DFT results

r2SCAN predicts that Sc4IrSb (P2_1/m, monoclinic) has a maximum ρλ over the transport axes of 43.2 ×10⁻¹⁶ Ω m² and a current spin polarisation P of 21 %.
r2SCAN+U+rVV10 predicts that TlCdFe2Br8 (P1, triclinic) has a magnetization M of 0.00 μB/atom.
r2SCAN gives RbNp(SO4)2 (P21/c) a B/G of 1.93, a P-wave velocity VP of 3.29 km/s, a transverse sound velocity of 1.82 km/s, a mean acoustic wave velocity of 2.03 km/s, a Debye characteristic temperature of 248 K and an amorphous limit of the lattice thermal conductivity of 0.65 W m-1 K-1.
r2SCAN gives La2SiP4 (P2_1/m, monoclinic) a B0 of 61 GPa.
HSE06 gives KAgZnCl5 (C2/c, monoclinic) a theoretical band gap of 1.14 eV.
r2SCAN gives KNa2Ag3P2 (R-3m, rhombohedral) a conduction-band effective mass parallel to the ab plane of 0.23 m_e and an electron effective mass along [001] of 1.1 m_e.
r2SCAN+rVV10 gives SiAsPo3 (R-3, rhombohedral) a CIE L* of 81, a color coordinate a* of 1, a CIE b* of -3 and a chroma C* of 3.
r2SCAN gives BaPd3Al2 (P6/mmm, hexagonal) an average net Bader charge per Ba atom of 1.24 e, an average net Bader charge per Pd atom of -1.39 e and an average net Bader charge per Al atom of 1.47 e.
r2SCAN gives Ra3HgTa2O9 (P-3m1) a distance between the nearest tantalum and oxygen atoms of 1.92 Å, a distance between the nearest mercury and oxygen atoms of 2.34 Å and a distance between the nearest radium and oxygen atoms of 2.94 Å.
r2SCAN gives ScNi6Cu6 (Immm, orthorhombic) an absorption cross section per unit volume of a small sphere in water from 400 to 700 nm of 16 μm²/μm³ and an absorption cross section per unit volume of a small sphere in water from 700 to 1350 nm of 4.4 μm²/μm³.
r2SCAN gives AcMnOsGe2 (I-4m2, tetragonal) an enthalpy of formation of -0.50 eV/atom.
r2SCAN gives LiPdF4 (P2_1/c, monoclinic) an enthalpy of formation of -2.06 eV/atom.
r2SCAN predicts that Sr13Si14O (C2/m, monoclinic) has an electronic density of states at the Fermi level N(EF) of 0.35 per eV per atom.
r2SCAN+rVV10 gives C6H4ClCu2N5 (Cc, monoclinic) a Cu 3d orbital occupancy per atom of 9.7, a Cu 3d-band center vs. VBM (occupied states) of -0.96 eV, a C 2p orbital occupancy per atom of 2.4, a C 2p-band center vs. VBM (occupied states) of -6.11 eV, a N 2p orbital occupancy per atom of 3.1 and a N 2p-band center vs. VBM (occupied states) of -5.78 eV.
r2SCAN+rVV10 shifted to the HSE06 gap predicts that RbTlHgCl6 (P312, trigonal) has a direct optical absorption onset E_onset at 1 μm⁻¹ of 3.67 eV, a theoretical E_onset − Eg of 0.40 eV, a direct optical absorption onset E_onset at 10 μm⁻¹ of 4.19 eV, a 589 nm absorption coefficient due to k-conserving transitions of 0.00 per μm and a η_max of an ideal 0.5 μm thick solar cell (direct transitions only) of 0.7 %.
r2SCAN gives NaTaTeO6 (P-31c) a distance between the nearest tellurium and oxygen atoms of 1.93 Å, a distance between the nearest tantalum and oxygen atoms of 2.00 Å and a distance between the nearest sodium and oxygen atoms of 2.48 Å.